First-principles data

| Compound | Symmetry | Case | Functional | Strain normal to the (0001) plane [%] |
|---|---|---|---|---|
| Fe3Co3Si2 | R3m, No. 160 | biaxially strained by -1.5% in the (0001) plane | DFT-PBEsol | 0.993 |